Simulation summary

TaW5Pt2 [P-4m2] by HSE06 (remark: doubtful: it includes the strain energy of another functional's geometry) -> enthalpy of mixing ΔH_mix from the Pm-3n end members W3Pt and Ta3Pt -9.613 meV atom⁻¹